| crystal | symmetry | case | method | remark | result |
|---|---|---|---|---|---|
| Ti₄N₂PSb | P-6m2 | phosphorus-site carbon, 1 out of 4 | v2-sregTM | - | electronic DOS in a window of about ±0.4 eV centered on the Fermi energy 0.584 states/eV per atom |
| RhCo₃ | P6₃/mmc | - | r2SCAN | - | electronic DOS in a window of about ±0.4 eV centered on the Fermi energy 0.795 states/eV per atom; spin polarization around the Fermi energy -62.68 %; highest spin moment of any atom 1.922 μB |
| FeIr₃ | P4/mmm | iron-site beryllium, 1 out of 8 | PBEsol | - | electronic DOS in a window of about ±0.4 eV centered on the Fermi energy 1.058 states/eV per atom; spin polarization around the Fermi energy 1.33 %; total spin magnetic moment of the cell 2.457 μB; highest spin moment of any atom 2.351 μB |
| Fe₃Si (triiron silicide) | P4/mmm | neutral iron-on-silicon antisite defect, supercell of 32 atoms | r2SCAN | - | electronic DOS in a window of about ±0.4 eV centered on the Fermi energy 0.739 states/eV per atom; spin polarization around the Fermi energy -27.85 %; total spin magnetic moment of the cell 54.09 μB; highest spin moment of any atom 2.627 μB |
| Sc2RuZn4 | P4/nmm | Zr substituting for Sc (10-fold site), 1 in 8 | r2SCAN | - | electronic DOS in a window of about ±0.4 eV centered on the Fermi energy 0.287 states/eV per atom |
| Ti₃Zn₂N | P4₁32 | neutral zinc vacancy, supercell of 24 atoms | LDA | - | electronic DOS in a window of about ±0.4 eV centered on the Fermi energy 0.966 states/eV per atom |
| TiAlN | I-4m2 | titanium-site zirconium, 1 out of 10 | r²SCAN+rVV10 | - | electronic DOS in a window of about ±0.4 eV centered on the Fermi energy 0.479 states/eV per atom |
| TiCoSi | P4/nmm | neutral titanium vacancy, supercell of 24 atoms | PBEsol | doubtful: the average over energy may be far from the value at the Fermi level itself, and can even change the other way | electronic DOS in a window of about ±0.4 eV centered on the Fermi energy 0.789 states/eV per atom |
| Sr₅Ga₂Al₃Sn | P-6m2 | gallium-site lead, 1 out of 6 | LDA | - | electronic DOS in a window of about ±0.4 eV centered on the Fermi energy 0.374 states/eV per atom |
| V₄GaC₃ | P6₃/mmc | carbon-site sulfur (site 1 of 2), 16.7% S-doped | PBEsol | - | electronic DOS in a window of about ±0.4 eV centered on the Fermi energy 0.567 states/eV per atom |
| Pd₅Sn | R32 | - | HISS+SOC | - | electronic DOS in a window of about ±0.4 eV centered on the Fermi energy 0.386 states/eV per atom |
| Zr₂Sb | I4/mmm | neutral zirconium vacancy (5-fold site), supercell of 30 atoms | LDA | - | electronic DOS in a window of about ±0.4 eV centered on the Fermi energy 0.730 states/eV per atom |
| Pt₃NiCuAl₇ | Amm2 | neutral aluminum vacancy (site 2 of 5), supercell of 24 atoms | optB88-vdW | - | electronic DOS in a window of about ±0.4 eV centered on the Fermi energy 0.438 states/eV per atom |
| CaAg8Zn4 | C2/m | neutral Zn vacancy, 26-atom cell | r²SCAN+D3(BJ) | - | electronic DOS in a window of about ±0.4 eV centered on the Fermi energy 0.308 states/eV per atom |
| body-centered cubic molybdenum | - | - | optB88-vdW | - | electronic DOS in a window of about ±0.4 eV centered on the Fermi energy 0.708 states/eV per atom |
| Ca3Rh8In | Cm | - | PBEsol | - | electronic DOS in a window of about ±0.4 eV centered on the Fermi energy 1.046 states/eV per atom |